First-principles data

* Sm$_3$NiAlS$_7$ [P6$_3$]: r2SCAN 298 K rms displacement ⟨u_c²⟩^(1/2) of sulfur atoms 0.089 Å, S RMS displacement ⊥ c at 298 K 0.090 Å
* Al3O4F [Cc], at 300 K: r2SCAN median mean free path Λ of thermal energy carriers 32 nm, median group velocity v$_g$ of the heat carriers 5.3 km s⁻¹, median phonon lifetime (heat-carrying modes) 5.3 ps